Computed values

| compound | space group | case | method | remark | specific surface energy [J m⁻²] |
|---|---|---|---|---|---|
| orthorhombic KO4Cl | - | (001) slab, 7.4 Å thin film | PET-OMAD-S (machine-learned potential) | - | 0.10 |
| B2 CoAl | Pm-3m | (110) surface, 18.1 Å film | PW91 | doubtful: it includes the strain energy of another functional's geometry | 2.08 |